Computed values

HSE06 on r²SCAN+rVV10 geometries predicts that polar orthorhombic (Pca21) HfO2 with Be on 3.12% of the cation sites and compensating vacancies on 1.56% of the O sites (clamped to the polar phase's (001) plane at -2% biaxial strain, in its own lowest orientation, one quasi-random Hf31BeO63 cell) (remark: not checked against measurements) has a computed band gap (counting any defect levels) of 5.44 eV.